DFT results

Calculations on SiC (polytype 3C, space group F-43m, dopant Cd, Si-site dopant occupancy 6.25%, concentration 3.0×10²¹ cm⁻³) (regularly spaced neutral dopants, constrained to the pristine r2SCAN cell, no SO coupling) with HSE06 on r2SCAN geometries (remark: not checked against measurements; unreliable, as the coarse k-mesh may polarize the carriers falsely; its carriers are neither clearly free nor bound) yield a conduction band edge spin splitting (minority minus majority) of 0.054 eV.